## In2Cu2PtPdZr2 [Pmmm], 2/2 SL
DFT (r2SCAN) results
mean distance from Pt to its 8 nearest neighbours: 2.828 Å

## Hf3Zr3GeBi2 [P3], 2/2 SL
GAM results
remark: doubtful: it relaxed to a cell whose proportions differ from the given one's by over 8%
volume: 22.6 Å³/atom

## Cd2ScLaCs2S6 [Amm2], 2/2 SL
DFT (r2SCAN) results
onset of strong absorption (10 per μm): 3.164 eV
reflectance at 589 nm: 17.48 %
refractive index at 589 nm: 2.437
extinction coefficient at 589 nm: 0.000
refractive index at 193 nm: 2.065
extinction coefficient at 193 nm: 1.334

## Ba3Ca3S5 [Cm], 1 + 1 superlattice
PET-OMAD-S (machine-learned potential) results
formation energy: -1.89 eV/atom

## ordered Mg0.5Cd0.5S [I-42d]
DFT (r2SCAN) results
hole mass (harmonic mean over directions): 0.574 m_e

## RuPtCuAl3 intermetallic [Cmmm], 2/2 SL
DFT (r2SCAN) results
density: 9.014 g/cm³
mean distance to the nearest neighbour: 2.538 Å
lattice constant a: 4.143 Å
lattice constant b: 12.47 Å
lattice constant c: 12.57 Å
mean distance from Ru to its 14 nearest neighbours: 2.748 Å

## monoclinic Cu2SiS3
SevenNet-0 (machine-learned potential) results
volume: 17.7 Å³/atom

## beta-MoB2 [R-3m]
r²SCAN+rVV10 results
density of states within about 0.4 eV of the Fermi level: 0.283 states/eV per atom